First-principles data

Ba2ZnAmO6 [Fm-3m] by DFT (r2SCAN) => volume per atom 15 Å3/atom
NaH2Cl3 [P2_1/m] by r²SCAN+rVV10 shifted to the HSE06 gap => direct-transition absorption onset at α = 1 × 10⁴ cm⁻¹ 6.90 eV, computed optical absorption onset relative to Eg 0.26 eV, direct-transition absorption onset at α = 10 × 10⁴ cm⁻¹ 7.38 eV, α_direct at λ = 589 nm 0.00 per μm, ideal solar cell efficiency for a 0.5 μm thick absorber with direct absorption only 0.0 %
Ca2Au3Ga4 [Cmce] by DFT (r2SCAN) => formation energy from the elements -0.5 eV/atom
Rb2CuNiCl6 [I4/mmm] by r²SCAN+U => volume per atom 24 Å3/atom
half-Heusler ScNiBi [F-43m] by DFT (r2SCAN) => nearest-neighbour Ni–Bi distance 2.69 Å, nearest-neighbour Sc–Ni distance 2.69 Å
PtRhBaGe2 [I-4m2] by DFT (r2SCAN) => color coordinate L* 75, CIELAB a* -1, CIELAB b* 12, C* 12
BiCdCa2Sb [Cmc2_1] by r²SCAN+rVV10 => nearest-neighbour Cd–Bi distance 2.89 Å, nearest-neighbour Cd–Sb distance 2.90 Å, nearest-neighbour Ca–Bi distance 3.19 Å
AlZn2ZrHf [Amm2] by DFT (r2SCAN) => imaginary part of the dielectric constant due to interband transitions at 3 eV 14, imaginary part of the dielectric constant due to interband transitions at 5 eV 11